First-principles data

Formula, Symmetry, System, experimental value, Theory, Remark, Result
monoclinic HfO2, P21/c, -1% biaxial strain in the (100) plane, "unstrained HfO2 (monoclinic, P21/c): band gap 5.8 eV", PBEsol, -, theoretical band gap 3.94 eV
2H-SiGe, -, -2% strain applied along the [1-100] axis, -, LDA, -, volume 20.3 Å³/atom
FePtPdNi, "Pmmm, #47", -, -, LDA, doubtful: it includes the strain energy of another functional's geometry, formation energy -0.09 eV/atom
orthorhombic tridymite (SiO2), C2221, "-2.4% biaxial strain in the (100) plane, other dimensions held", -, non-SCC DFTB (tight binding), -, "energy relative to the unstrained cell 5.149 meV/atom; mean in-plane stress, positive in tension -2.520 GPa"
anti-CdI2-type dititanium oxide, "P-3m1, #164", -, -, PBE, -, "density of states within about 0.2 eV of the Fermi level 0.363 states/eV per atom; mean Fermi velocity 3.774 10⁵ m/s; Drude plasma energy (mean over directions) 3.658 eV; Drude plasma energy (in the basal plane) 3.002 eV; Drude plasma energy (along c) 4.703 eV; resistivity times mean free path, ρλ (mean over directions) 16.01 10⁻¹⁶ Ω m²"
Ta3Nb3C2N, "P3, #143", -, -, PBEsol, -, density of states within about 0.2 eV of the Fermi level 0.329 states/eV per atom
IrNi3Si8, "R-3m, #166", "biaxial ε_∥ = -1.2%, (0001) plane", -, PBE, -, strain normal to the (0001) plane 1.032 %
Ta2Nb3C5, Immm, -1.5% uniaxial strain along [100], -, r2SCAN, -, longest distance from Ta to its first shell of neighbours 2.243 Å; mean transverse strain 0.350 %
AuGaAl, "F-43m, #216", -, -, WC, -, formation energy -0.31 eV/atom
TiBiSc2O6, "R32, #155", -, -, AM05, doubtful: it includes the strain energy of another functional's geometry, formation energy -2.56 eV/atom
TiAlN2, P3m1, -, -, LDA, -, density of states within about 0.4 eV of the Fermi level 0.363 states/eV per atom; spin polarisation near the Fermi level 0.81 %; largest spin moment on one atom 0.240 μB
W3NbSe6Te2, P3m1, -, -, MACE-MPA-0 (machine-learned potential), doubtful: it includes the strain energy of another functional's geometry, formation energy -0.47 eV/atom
lanthanum gallate, "Pm-3m, #221", -, "LaGaO3 (orthorhombic perovskite, Pnma): band gap 4.4 eV", GW (G0W0@PBE), -, theoretical smallest direct gap 4.767 eV
In3GaTeSe3, P3m1, -, -, PET-OMat-S+D3(BJ) (machine-learned potential), -, volume 29.6 Å³/atom
Sn2SSe, "Pmm2, #25", "biaxial ε_∥ = +2%, (001) plane", -, r2SCAN+SOC, -, volume 26.9 Å³/atom
SbNi2AlO6, R3, -, -, PBE, doubtful, hole mass (harmonic mean over directions) 5.804 m_e